Calculated properties

1. TiRbF4 in No. 63: r2SCAN+U energy above the hull (EAH) 0.0 meV per atom, ρ_calc 3.40 g/cc
2. Zn5ZrSc2 in No. 139: r²SCAN real part of the dielectric function at 633 nm 1.5, ε2 at 633 nm 21
3. AlTaCo2 in No. 123: r²SCAN DOS at EF with SOC 0.37 per eV per atom, cohesive energy including spin-orbit coupling 5.46 eV per atom
4. GaTa6Sb in No. 200: r²SCAN DOS at EF with SOC 1.29 per eV per atom